| Crystal | Symmetry | System | Functional | RPA-corrected E_f(V_Ni) [eV] |
|---|---|---|---|---|
| cubic Ni7Co | Fm-3m, no. 225 | neutral vacancy on the nickel sublattice | r2SCAN with the RPA's correction | 1.51 |
| L11 CuNi | R-3m, no. 166 | neutral vacancy on the nickel sublattice | r2SCAN with the RPA's correction | 1.44 |